Simulation summary

WB2S4 (space group #166) | r2SCAN+rVV10 | magnetization M: 0.00 μB per atom